First-principles data

[DFT (PBEsol)] TaRh (P4/nmm), (001) slab, t_film = 17.9 Å: work function φ = 3.78 eV
[TM] LaAuN (P4/nmm), (100) slab, t_film = 3.6 Å: work function φ = 2.14 eV